Computed values

Q: What does DD-PBE0 give for H at an interstitial site in amorphous InGaZnO4 formed by cooling at 3 K/ps (remark: a learned potential made the glass; not checked against measurements)?
A: The std. dev. over samples of the (+1/-1) CTL (lowest-energy site per charge state, hydride sites only at charge -1) is 0.11 eV.